Simulation summary

SCAN gives the lanthanum rhodium silicide LaRhSi3 [I4mm] a density of states within about 0.4 eV of the Fermi energy of 0.312 states/eV per atom. PBEsol gives the (101) surface of Al8Si [I4/mmm] (14.4 Å film) a surface energy per unit area of 1.13 J m-2.